bismuthinite (Bi2S3) (Pnma), interstitial H by r2SCAN+rVV10 with HSE06 band edges -> (1+/1-) transition level above the valence band 1.71 eV, (1+/1-) transition level below the conduction band 0.28 eV
monoclinic B4C (Cm), point defect Cl_C, 2a (0.57, 0, 0.92) by r2SCAN with HSE06 band edges (remark: further charges may be stable) -> ZPL (h⁺ capture at q = 0) 2.21 eV, E_rel (h⁺ capture at q = 0) 0.27 eV, mean energy of the phonons coupled to hole capture by a centre of charge 0 76 meV, classical barrier for nonradiative hole capture in charge state 0 3.56 eV, emission peak energy for radiative hole capture in charge state 0 1.94 eV, FWHM at room temperature of the luminescence from hole capture by a centre of charge 0 0.35 eV
monoclinic Sr2ZnAl3 intermetallic (Cm), (010)-oriented surface, Sr2ZnAl3-terminated, with Sr2ZnAl3 beneath by r2SCAN -> work function Φ 3.30 eV
SiSSe (Ibam), random substitutional alloy by HSE06 -> computed band gap with SOC 3.13 eV, computed E_g (direct) 3.44 eV, computed bandgap bowing coefficient b 0.56 eV
MgTa2O6 (P42/mnm), Ta on Mg's site, in the growth that favours it most by r2SCAN with HSE06 band edges (remark: further charges may be stable) -> formation energy with the Fermi level at midgap -4.19 eV
Ga0.883Al0.117N (P6_3mc), random substitutional alloy by HSE06 -> computed band gap with SOC 3.46 eV, computed bandgap bowing coefficient b 0.19 eV
monoclinic barium strontium oxide Ba5SrO6 (C2/m), point defect O_i, in the growth limit that most favours this defect by r2SCAN with HSE06 band edges (remark: further charges may be stable) -> formation energy with the Fermi level at midgap 0.75 eV
tetragonal scandium titanium rhodium boride Sc2TiRh5B2 (P4/mbm), (311)-oriented surface, ScRhB-terminated, with Sc beneath by r2SCAN -> work function Φ 4.05 eV
monoclinic GeP, point defect S_P, Wyckoff position 4i (0.04, 0, 0.33) by r2SCAN+rVV10 with HSE06 band edges (remark: further charges may be stable) -> FWHM at room temperature of the luminescence from hole capture by a centre of charge -1 0.32 eV
cubic perovskite SrSiO3, point defect Sr_i, in the growth limit that most favours this defect by r2SCAN with HSE06 band edges (remark: further charges may be stable) -> charge-state +2 formation energy (E_F at the VB maximum) 7.26 eV
L12 VCo3, (100)-oriented surface, terminated by 2 Co, with VCo beneath by r2SCAN -> work function Φ 4.38 eV
orthorhombic magnesium aluminum sulfide MgAl2S4 (Pnma), point defect Al_i, in the growth limit that most favours this defect by r2SCAN with HSE06 band edges (remark: further charges may be stable) -> charge-state +3 formation energy (E_F at the VB maximum) -4.13 eV, charge-state +2 formation energy (E_F at the VB maximum) -1.76 eV, charge-state +1 formation energy (E_F at the VB maximum) 0.48 eV